r²SCAN predicts that an O atom (bonded to 1 In, 1 Ga and 1 Zn at 1.80 to 2.10 Å) in amorphous InGaZnO4 of low density (4.75 g/cm³) (defect-free, quenched sample 6) (remark: such values missed their lab check; a learned potential made the glass) has a ¹⁷O quadrupole coupling constant (C_Q) of -4.30 MHz and a ηQ of 0.71.